CuAl2 (110) (I4/mcm) deposited on Nb2O5 (100) (C2/c) was studied in r2SCAN+rVV10 with HSE06 band edges (remark: this method failed a lab check: a barrier's change between two metals on one substrate), where its electron Schottky barrier equals 0.315 eV and its hole Schottky barrier equals 3.79 eV.